{"compound": "HF/fluorinated anatase TiO2(001) at 3.1 HF per nm², with 4.7 terminal F per nm²", "system": "removal of one surface atom as TiF4(g), simulation cell with a 1.28 nm² cross-section parallel to the surface", "method": "rev-vdW-DF2//r2SCAN+rVV10", "remark": "not checked against measurements; a rebuilt layer, which a real surface needn't reach; an upper bound", "energy of removal at the most favourable site found, using surface ligands where any are needed [eV]": 2.66}
{"compound": "O/Si0.5Ge0.5(100)-p(2×2) (buckled dimers) at 19.6 O nm⁻², from the clean surface", "system": "removal of one surface atom as SiO(g), simulation cell with a 1.23 nm² cross-section parallel to the surface", "method": "r2SCAN+rVV10", "remark": "not checked against measurements; a rebuilt layer, which a real surface needn't reach; an upper bound; one random arrangement of the alloy", "energy of removal at the most favourable site found, using surface ligands where any are needed [eV]": 5.09}
{"compound": "initially bare tetragonal SrTiO3(001), SrO-ended, after replacing 2.5 O per nm² by 2 F each", "system": "removal of one surface atom as SrF2(g), 1.21 nm² cell", "method": "RPBE//r2SCAN+rVV10", "remark": "not checked against measurements; an upper bound", "energy of removal at the most favourable site found, using surface ligands where any are needed [eV]": 2.70}
{"compound": "dimerized Ge(100)-(2×1) surface with one H per dimer atom, after 12.5 O/nm² are adsorbed", "system": "removal of one surface atom as Ge(g), simulation cell with a 1.28 nm² cross-section parallel to the surface", "method": "HSE06//r2SCAN+rVV10", "remark": "not checked against measurements; a rebuilt layer, which a real surface needn't reach; an upper bound", "energy of removal at the most favourable site found, using surface ligands where any are needed [eV]": 5.91}
{"compound": "4H-SiC(0001) with each top Si singly capped by H, 3.1 H per nm² of which are replaced by I", "system": "removal of one surface atom as SiI(g), simulation cell with a 0.98 nm² cross-section parallel to the surface", "method": "HSE06//r2SCAN+rVV10", "remark": "not checked against measurements; an upper bound; on the hexagonally stacked one of this polytype's two terraces", "energy of removal at the most favourable site found, using surface ligands where any are needed [eV]": 9.11}
{"compound": "initially bare CoSi2(111), ending in a Si-Co-Si trilayer, after adsorbing 16.4 O per nm²", "system": "removal of one surface atom as SiO(g), 1.10 nm² cell", "method": "rev-vdW-DF2//r2SCAN+rVV10", "remark": "not checked against measurements; a rebuilt layer, which a real surface needn't reach; an upper bound; r2SCAN+rVV10's magnetism here may be an artefact; the slab may be too thin", "energy of removal at the most favourable site found, using surface ligands where any are needed [eV]": 4.60}
{"compound": "C(100)-(2×1):H diamond, one H per dimer atom, loaded with 2.0 adsorbed HF per nm²", "system": "removal of one surface atom as CH2(g), simulation cell with a 1.01 nm² cross-section parallel to the surface", "method": "r2SCAN+rVV10", "remark": "not checked against measurements; a rebuilt layer, which a real surface needn't reach; an upper bound", "energy of removal at the most favourable site found, using surface ligands where any are needed [eV]": 5.95}
{"compound": "initially bare Si(111), with adatoms and rest atoms (2×2), after adsorbing 2.6 Cl per nm²", "system": "removal of one surface atom as SiCl2(g), 1.53 nm² cell", "method": "r2SCAN+rVV10", "remark": "not checked against measurements; a rebuilt layer, which a real surface needn't reach; an upper bound", "energy of removal at the most favourable site found, using surface ligands where any are needed [eV]": 4.43}
{"compound": "initially bare Cu2O(111), after adsorbing 2.4 HBr per nm²", "system": "removal of one surface atom as CuBr(g), 1.24 nm² cell", "method": "r2SCAN+rVV10", "remark": "not checked against measurements; a rebuilt layer, which a real surface needn't reach; an upper bound; its electronic state is in doubt", "energy of removal at the most favourable site found, using surface ligands where any are needed [eV]": 3.24}
{"compound": "ZrN (100) surface, bare before adsorption, with 14.3 × 10¹⁴ H atoms/cm² adsorbed", "system": "removal of one surface atom as NH3(g), simulation cell with a 0.84 nm² cross-section parallel to the surface", "method": "rev-vdW-DF2//r2SCAN+rVV10", "remark": "not checked against measurements; a rebuilt layer, which a real surface needn't reach; an upper bound", "energy of removal at the most favourable site found, using surface ligands where any are needed [eV]": 1.56}
{"compound": "O/Ta(110) with 26.1 O atoms nm⁻² adsorbed on the originally clean surface", "system": "removal of one surface atom as TaO(g), simulation cell with a 0.92 nm² cross-section parallel to the surface", "method": "r2SCAN+rVV10", "remark": "not checked against measurements; a rebuilt layer, which a real surface needn't reach; an upper bound", "energy of removal at the most favourable site found, using surface ligands where any are needed [eV]": 7.80}
{"compound": "OH-bearing a-SiO2 + 4.1 HF(ads)/nm² in a rearranged geometry", "system": "removal of one surface atom as H2O(g), simulation cell with a 1.45 nm² cross-section parallel to the surface", "method": "r2SCAN+rVV10", "remark": "not checked against measurements; a rebuilt layer, which a real surface needn't reach; an upper bound; one patch of a glass that a learned potential made", "energy of removal at the most favourable site found, using surface ligands where any are needed [eV]": 0.82}
{"compound": "Cl/Co(0001) with 1.6 Cl atoms nm⁻² adsorbed on the originally clean surface", "system": "removal of one surface atom as Co(g), simulation cell with a 0.63 nm² cross-section parallel to the surface", "method": "RPBE//r2SCAN+rVV10", "remark": "not checked against measurements; an upper bound", "energy of removal at the most favourable site found, using surface ligands where any are needed [eV]": 5.35}